Within DFT (PBE), MnNi<sub>2</sub>Ge<sub>2</sub>(001) (Cmcm) (9.6 Å thick layer) (remark: doubtful) is found to have a density of states within about 0.2 eV of the Fermi level of 1.412 states/eV per atom.

Within DFT (PBEsol), Li<sub>2</sub>TaNbO<sub>6</sub>(11-20) (R-3) (10.3 Å thick layer) is found to have an electron affinity of 3.88 eV.